DFT results

compound, symmetry, functional, result
Ga1 Sn1 Zn1, "I4mm, no. 107", r2SCAN, number of electrons in occupied 3d states per Zn atom 10; normalized first moment of the occupied Zn 3d projected density of states about EF -7.69 eV; number of electrons in occupied 4s states per Ga atom 1.5; normalized first moment of the occupied Ga 4s projected density of states about EF -5.34 eV; number of electrons in occupied 4p states per Ga atom 2.1; normalized first moment of the occupied Ga 4p projected density of states about EF -4.03 eV
Li1 Ni1 Pa1 S3, "P2₁/m, no. 11", r2SCAN, number of electrons in occupied 3d states per Ni atom 8.8; centre of gravity of the occupied Ni 3d states with respect to the top of the valence band -1.75 eV; number of electrons in occupied 6d states per Pa atom 2.8; number of electrons in occupied 5f states per Pa atom 1.7; centre of gravity of the occupied Pa 5f states with respect to the top of the valence band -2.12 eV; number of electrons in occupied 3p states per S atom 4.5
Mo1 O4 V1 Zn1, "C2/c, no. 15", r²SCAN+U, number of electrons in occupied 2p states per O atom 5.1; centre of gravity of the occupied O 2p states with respect to the top of the valence band -4.71 eV
Au4 In1 P10, "R3m, no. 160", r2SCAN, number of electrons in occupied 3p states per P atom 3.5; normalized first moment of the occupied P 3p projected density of states about EF -4.52 eV
Al3 Pt12 Sb1, "P4/mmm, no. 123", r2SCAN, number of electrons in occupied 5d states per Pt atom 9.0; normalized first moment of the occupied Pt 5d projected density of states about EF -3.64 eV; number of electrons in occupied 3p states per Al atom 2.1; normalized first moment of the occupied Al 3p projected density of states about EF -5.11 eV; number of electrons in occupied 5s states per Sb atom 1.7; normalized first moment of the occupied Sb 5s projected density of states about EF -10.27 eV
Sc2ZrRh3, P4/mmm, r2SCAN, number of electrons in occupied 3d states per Sc atom 1.8; normalized first moment of the occupied Sc 3d projected density of states about EF -2.82 eV; number of electrons in occupied 4d states per Zr atom 2.9; normalized first moment of the occupied Zr 4d projected density of states about EF -3.28 eV; number of electrons in occupied 4d states per Rh atom 8.4; normalized first moment of the occupied Rh 4d projected density of states about EF -3.16 eV
Au2 In4 La3, "C2/m, no. 12", r2SCAN, number of electrons in occupied 5d states per La atom 2.1; normalized first moment of the occupied La 5d projected density of states about EF -2.45 eV; number of electrons in occupied 4f states per La atom 0.2; normalized first moment of the occupied La 4f projected density of states about EF -1.71 eV; number of electrons in occupied 5d states per Au atom 9.5; normalized first moment of the occupied Au 5d projected density of states about EF -4.92 eV
Ce1 Cl5 Cs1, "C2/c, no. 15", r²SCAN+rVV10, number of electrons in occupied 5p states per Cs atom 6.0; centre of gravity of the occupied Cs 5p states with respect to the top of the valence band -5.86 eV; number of electrons in occupied 5d states per Ce atom 2.0; number of electrons in occupied 4f states per Ce atom 1.0; centre of gravity of the occupied Ce 4f states with respect to the top of the valence band -0.73 eV; number of electrons in occupied 3p states per Cl atom 5.4
F5 Nb1 O1 Rb2, "I4mm, no. 107", r2SCAN, number of electrons in occupied 2p states per F atom 5.6; centre of gravity of the occupied F 2p states with respect to the top of the valence band -2.15 eV
ordered Ta₁.₅Nb₁.₅Sb, "Pmm2, no. 25", r2SCAN, number of electrons in occupied 5p states per Sb atom 3.4; normalized first moment of the occupied Sb 5p projected density of states about EF -4.45 eV
C₁₂H₁₆AgClN₄O₆, "P4̄2₁c, no. 114", r²SCAN+rVV10, number of electrons in occupied 4d states per Ag atom 9.8; centre of gravity of the occupied Ag 4d states with respect to the top of the valence band -0.95 eV; number of electrons in occupied 2p states per C atom 2.7; centre of gravity of the occupied C 2p states with respect to the top of the valence band -4.87 eV; number of electrons in occupied 2p states per O atom 4.7; centre of gravity of the occupied O 2p states with respect to the top of the valence band -2.93 eV
Mg2Ir, I4/mmm, r2SCAN, number of electrons in occupied 5d states per Ir atom 8.7; normalized first moment of the occupied Ir 5d projected density of states about EF -2.23 eV
Ba1 Ga2 Mg1, "Pnma, no. 62", r2SCAN, number of electrons in occupied 5p states per Ba atom 6.0; normalized first moment of the occupied Ba 5p projected density of states about EF -13.54 eV; number of electrons in occupied 4s states per Ga atom 1.3; normalized first moment of the occupied Ga 4s projected density of states about EF -6.01 eV; number of electrons in occupied 4p states per Ga atom 2.9; normalized first moment of the occupied Ga 4p projected density of states about EF -1.80 eV
As1 Ba1 Cd2 P1, "P3m1, no. 156", r²SCAN+rVV10, number of electrons in occupied 4p states per As atom 4.8; centre of gravity of the occupied As 4p states with respect to the top of the valence band -2.07 eV; number of electrons in occupied 3p states per P atom 4.8; centre of gravity of the occupied P 3p states with respect to the top of the valence band -2.23 eV
brown phase BaNd₂CuO₅, -, r²SCAN+U, number of electrons in occupied 5p states per Ba atom 5.9; centre of gravity of the occupied Ba 5p states with respect to the top of the valence band -11.61 eV; number of electrons in occupied 5d states per Nd atom 1.3; centre of gravity of the occupied Nd 5d states with respect to the top of the valence band -2.81 eV; number of electrons in occupied 3d states per Cu atom 9.2; centre of gravity of the occupied Cu 3d states with respect to the top of the valence band -4.08 eV
In1 La4 O1 Sn1, "Cmcm, no. 63", r2SCAN, number of electrons in occupied 5d states per La atom 1.9; normalized first moment of the occupied La 5d projected density of states about EF -1.95 eV; number of electrons in occupied 4f states per La atom 0.1; normalized first moment of the occupied La 4f projected density of states about EF -2.02 eV; number of electrons in occupied 5s states per In atom 1.2; normalized first moment of the occupied In 5s projected density of states about EF -5.30 eV
F5 Fe4 O3, "P1̄, no. 2", r²SCAN+U, number of electrons in occupied 3d states per Fe atom 5.8; centre of gravity of the occupied Fe 3d states with respect to the top of the valence band -6.02 eV; number of electrons in occupied 2p states per O atom 5.2; centre of gravity of the occupied O 2p states with respect to the top of the valence band -3.67 eV; number of electrons in occupied 2p states per F atom 5.7; centre of gravity of the occupied F 2p states with respect to the top of the valence band -5.73 eV
Bi1 Ta1 Ti4, "P1̄, no. 2", r2SCAN, number of electrons in occupied 3d states per Ti atom 2.9; normalized first moment of the occupied Ti 3d projected density of states about EF -1.32 eV; number of electrons in occupied 5d states per Ta atom 4.2; normalized first moment of the occupied Ta 5d projected density of states about EF -1.71 eV; number of electrons in occupied 6s states per Bi atom 1.7; normalized first moment of the occupied Bi 6s projected density of states about EF -11.99 eV
Cs2 O13 U2 W2, "P1̄, no. 2", r2SCAN, number of electrons in occupied 5d states per W atom 3.1; centre of gravity of the occupied W 5d states with respect to the top of the valence band -3.90 eV; number of electrons in occupied 2p states per O atom 4.7; centre of gravity of the occupied O 2p states with respect to the top of the valence band -2.17 eV
O6 Pu1 Sr1 Y1, "P3̄1c, no. 163", r²SCAN+U, number of electrons in occupied 2p states per O atom 4.7; centre of gravity of the occupied O 2p states with respect to the top of the valence band -1.82 eV
dilithium tartrate (C₄H₄Li₂O₆), "P2₁/c, no. 14", r²SCAN+rVV10, number of electrons in occupied 1s states per H atom 0.5; centre of gravity of the occupied H 1s states with respect to the top of the valence band -5.85 eV; number of electrons in occupied 2p states per C atom 2.2; centre of gravity of the occupied C 2p states with respect to the top of the valence band -5.81 eV; number of electrons in occupied 2p states per O atom 4.8; centre of gravity of the occupied O 2p states with respect to the top of the valence band -3.44 eV
La2Pt4CuP3, P-4m2, r2SCAN, number of electrons in occupied 5d states per La atom 2.2; normalized first moment of the occupied La 5d projected density of states about EF -3.20 eV; number of electrons in occupied 4f states per La atom 0.2; normalized first moment of the occupied La 4f projected density of states about EF -2.39 eV; number of electrons in occupied 5d states per Pt atom 8.9; normalized first moment of the occupied Pt 5d projected density of states about EF -3.99 eV
tripotassium hexacyanoferrate (K₃Fe(CN)₆), "P2₁/c, no. 14", r2SCAN, number of electrons in occupied 2p states per N atom 3.7; centre of gravity of the occupied N 2p states with respect to the top of the valence band -2.72 eV
Ca3AuN, Pm-3m, r2SCAN, number of electrons in occupied 5d states per Au atom 9.9; normalized first moment of the occupied Au 5d projected density of states about EF -4.47 eV; number of electrons in occupied 2p states per N atom 4.9; normalized first moment of the occupied N 2p projected density of states about EF -2.09 eV
B2 C1 Cu2 N1 Y2, "P4mm, no. 99", r2SCAN, number of electrons in occupied 4d states per Y atom 1.7; normalized first moment of the occupied Y 4d projected density of states about EF -3.40 eV; number of electrons in occupied 3d states per Cu atom 9.6; normalized first moment of the occupied Cu 3d projected density of states about EF -3.71 eV; number of electrons in occupied 2p states per B atom 2.4; normalized first moment of the occupied B 2p projected density of states about EF -4.36 eV
Cs1 Rb1 Sb1 Tl1, "Imm2, no. 44", r²SCAN+rVV10, number of electrons in occupied 6p states per Tl atom 1.9; number of electrons in occupied 5s states per Sb atom 1.7; centre of gravity of the occupied Sb 5s states with respect to the top of the valence band -8.39 eV; number of electrons in occupied 5p states per Sb atom 4.0; centre of gravity of the occupied Sb 5p states with respect to the top of the valence band -1.43 eV
Eu2 Li1 Si3, "C2/m, no. 12", r2SCAN, number of electrons in occupied 5d states per Eu atom 1.8; normalized first moment of the occupied Eu 5d projected density of states about EF -2.63 eV; number of electrons in occupied 4f states per Eu atom 6.8; normalized first moment of the occupied Eu 4f projected density of states about EF -0.34 eV; number of electrons in occupied 3p states per Si atom 3.0; normalized first moment of the occupied Si 3p projected density of states about EF -2.70 eV
Ac1 C1 O1, "C2/m, no. 12", r2SCAN, number of electrons in occupied 2p states per O atom 4.7; centre of gravity of the occupied O 2p states with respect to the top of the valence band -1.25 eV
As12 La1 Mn4, "Im3̄, no. 204", r2SCAN, number of electrons in occupied 5d states per La atom 2.2; number of electrons in occupied 4f states per La atom 0.2; normalized first moment of the occupied La 4f projected density of states about EF -2.04 eV; number of electrons in occupied 3d states per Mn atom 5.6; normalized first moment of the occupied Mn 3d projected density of states about EF -3.17 eV; number of electrons in occupied 4s states per As atom 1.7
Gd1 Po2 Tl1, "R3̄m, no. 166", r²SCAN+rVV10, number of electrons in occupied 5d states per Gd atom 1.8; centre of gravity of the occupied Gd 5d states with respect to the top of the valence band -2.79 eV; number of electrons in occupied 4f states per Gd atom 7.1; centre of gravity of the occupied Gd 4f states with respect to the top of the valence band -6.14 eV; number of electrons in occupied 6s states per Tl atom 1.9; centre of gravity of the occupied Tl 6s states with respect to the top of the valence band -5.59 eV
Fe2 Pt9 Zn1, "P4/mmm, no. 123", r2SCAN, number of electrons in occupied 3d states per Fe atom 6.4; normalized first moment of the occupied Fe 3d projected density of states about EF -4.14 eV; number of electrons in occupied 5d states per Pt atom 9.0; normalized first moment of the occupied Pt 5d projected density of states about EF -3.56 eV; number of electrons in occupied 3d states per Zn atom 10; normalized first moment of the occupied Zn 3d projected density of states about EF -7.13 eV
Ca5 Cd1 O6, "C2/m, no. 12", r2SCAN, number of electrons in occupied 4d states per Cd atom 10; centre of gravity of the occupied Cd 4d states with respect to the top of the valence band -6.37 eV; number of electrons in occupied 2p states per O atom 5.4; centre of gravity of the occupied O 2p states with respect to the top of the valence band -1.15 eV